Formula; Symmetry; System; Functional; Remark; Result
Cs2LiCoF6; P-3m1; -; r2SCAN; -; maximum atom-resolved spin moment 3.105 Bohr magnetons
CdHg₃S₂Te₂; R3m, #160; +2% uniaxial strain along [1-100]; MS-PBEl; -; atomic volume 31 Å³ per atom
NbMoB₂; Amm2, #38; -; AM05; -; ΔE_f -0.7 eV/atom
Zn₂HgS₃; P1, #1; -; PET-OMat-S (machine-learned potential); -; atomic volume 20 Å³ per atom
AuAg; Pm3̄m, #221; -; r2SCAN; doubtful; avg. Fermi velocity v_F 12.10 10⁵ m/s
CoNiAl12; P-1; +2.4% uniaxial strain along [001]; WC; -; density of states N(E) averaged over approximately E_F ± 0.4 eV 0.400 states/eV per atom
MgGeO₃; R3, #146; -3.6% biaxial strain in the (0001) plane, other dimensions held; PBEsol; -; "energy relative to the unstrained structure 41.83 meV atom⁻¹; average in-plane stress (tensile positive) -20.41 GPa"
ScTi₂MnO₆; R3, #146; -; SevenNet-l3i5 (machine-learned potential); -; atomic volume 11 Å³ per atom